First-principles data

[PBEsol on HSE06 geometries] zinc-blende Si0.5Ge0.5, Ta_Si, an ordered alloy, charge 0, spin 1/2, about D2d symmetry, nucleus: Ta with 4 Ge at 2.53 Å, part of the defect and with the most spin (remark: transition-metal guests' couplings missed their lab check; the orbital term is left out, and may be large; the isotropic part lacks core polarization): anisotropic hf constant b(¹⁸¹Ta) (defined by A∥ = a + 2b) = -40.9 MHz
[DFT-r2SCAN] amorphous In-Ga mixed oxide with a molar In-to-Ga ratio of 2:1, O atom (bonded to 2 In and 1 Ga; 2.85 Å from the defect) at interstitial H (charge -1; as H on metal; nearest metals In at 1.8 Å, In at 2.0 Å, Ga at 2.4 Å, Ga at 3.3 Å and Ga at 3.6 Å) (remark: such values missed their lab check; a learned potential made the glass; usually not the lowest form at this charge): ¹⁷O quadrupole coupling constant (C_Q) = 5.31 MHz, η (EFG) = 0.26
[HSE06 ΔSCF on r2SCAN geometries] amorphous In-Ga-Zn oxide (In:Ga:Zn = 3:2:1), In atom (neighbours O at 2.05, 2.11, 2.11, 2.13 and 2.28 Å; nearest metal Ga at 2.84 Å; 2.27 Å from the defect) at an O vacancy (charge +2; the missing O was bonded to 1 In, 2 Ga and 1 Zn; nearest metals In at 2.3 Å, Ga at 2.3 Å, Ga at 2.4 Å, Zn at 2.9 Å and Ga at 3.0 Å) (remark: not checked against measurements; a learned potential made the glass; without the cell's charged background, about 0.2 eV higher per unit of positive charge): ΔBE(In 3d) relative to the In mean in the defect-free film = 0.54 eV
[DFT-r2SCAN] aluminum nitride (P6_3mc, hexagonal), ordered alloy with B on 1 of 4 Al sites, wurtzite structure, neutral Al3BN4 cell of symmetry Cm, B fills whole (0001) planes, in tension along [0001], other stresses relaxed (remark: the cell distorts with no load, and only one orientation of that was followed; B has broken a bond, so the cell is no longer wurtzite): lateral strain ε_lat normal to the plane containing the load axis and [-12-10] at 15% longitudinal tensile strain = -2.8 %, lateral strain ε_lat normal to the plane containing the load axis and [-12-10] at 17.5% longitudinal tensile strain = -3.0 %, lateral strain ε_lat normal to the plane containing the load axis and [-12-10] at 18.8% longitudinal tensile strain = -3.1 %, lateral strain ε_lat normal to the plane containing the load axis and [-12-10] at 20% longitudinal tensile strain = -3.1 %